Computed values

| Crystal | Space group | Case | Method | Remark | Result |
|---|---|---|---|---|---|
| hexagonal zinc metatitanate | - | substitutional lead impurity at the titanium site (PbTi), 1 in every 8 substituted | r²SCAN | - | substitutional energy 7.8 eV |
| NbPdGe | P-62m | neutral antisite niobium on the germanium sublattice (NbGe) (next to 3 Nb and 6 Pd), supercell size: 27 atoms, reference: pure elements | MS-PBEl | doubtful: it includes the strain energy of another functional's geometry | defect formation energy 2.5 eV |